1. ScBN2 (space group Pmmn), lattice fixed to that of AlBN2: DFT (LDA) (remark: doubtful: the gap is so narrow that the bands may be inverted) harmonic mean of the directional hole effective masses 0.726 m0
2. ordered Sn0.5Si0.5O2 (space group F-43m): SevenNet-0+D3(BJ) (machine-learned potential) Voigt–Reuss–Hill shear modulus 23.31 GPa, Hill-averaged Young's modulus 65.06 GPa, elastic stiffness c11 120.0 GPa, elastic stiffness c12 95.82 GPa, elastic stiffness c44 36.14 GPa, VRH Poisson's ratio 0.396
3. Cd2TiSiO6 (space group Fm-3m): r2SCAN+D3(BJ) ΔH_f -2.31 eV atom⁻¹
4. ZrNI (space group R-3m), -0.5% biaxial strain in the (0001) plane: MACE-MPA-0+D3(BJ) (machine-learned potential) strain-induced change in total energy 0.722 meV/atom, mean biaxial stress (tension positive) -1.129 GPa
5. rock-salt TaC (space group Fm-3m): PET-MAD-S 1.6 (machine-learned potential) ΔH_f -0.73 eV atom⁻¹; vs measured: formation enthalpy -143.09 kJ/mol (298 K)
6. TeMoO6, 2D slab: DFT-PBE ⟨d_NN⟩ 1.844 angstrom, thickness between the outermost atoms 6.889 angstrom, lattice parameter a 3.726 angstrom, lattice constant b 3.763 angstrom, mean distance d_avg of the 5 nearest atoms from the Te site 1.954 angstrom
7. fluorite ThO2, +3.6% shear deformation between [001] and [110]: vdW-DF-cx calculated min. direct gap 4.494 eV; vs measured: unstrained ThO2 (Fm-3m): band gap 5.5 eV (approximate)
8. HfSSe (space group P3m1): rev-vdW-DF2 (remark: without LO-TO splitting) top zone-centre optical mode 299 cm⁻¹
9. SnGeSi2O8 (space group Pmmm), +1% uniaxial strain along [010]: revPBE+D3(BJ) harmonic mean of the directional hole effective masses 1.493 m0
10. MnFe2Ni2 (space group P4/mmm): DFT-PBE (remark: doubtful) net magnetic moment μ 1.16 μB/atom
11. CdSiSe3 (space group Cm), at 1.5 GPa: rVV10 crystal density 5.101 g cm⁻³, ⟨d_NN⟩ 2.448 angstrom, average distance from the Cd site to its first coordination shell 2.807 angstrom
12. ZrN (space group P6_3/mmc), -4.5% biaxial strain parallel to (0001): DFT-PBEsol electronic density of states near the Fermi level (within about 0.2 eV) 0.310 states/eV per atom, strain-induced change in total energy 92.21 meV/atom, mean biaxial stress (tension positive) -28.84 GPa
13. ordered Ga0.75Al0.25P (space group Cm): DFT (r2SCAN) cell volume per atom 20.3 Å^3/atom
14. PbTiO3 (space group Amm2): DFT-PBE ΔH_f -2.28 eV atom⁻¹; vs measured: PbTiO3 (macedonite, P4mm): formation enthalpy -1198.7 kJ/mol (298.15 K)
15. K4CdP2 (space group R-3m), +1% [0001] uniaxial strain: DFT-PBEsol calculated min. direct gap 1.115 eV
16. In7GaNSb7 (space group Cm): DFT-PBEsol crystal density 5.898 g cm⁻³, ⟨d_NN⟩ 2.608 angstrom, lattice parameter a 28.81 angstrom, lattice constant b 4.427 angstrom, lattice parameter c 7.713 angstrom, β (conventional cell) 95.21 °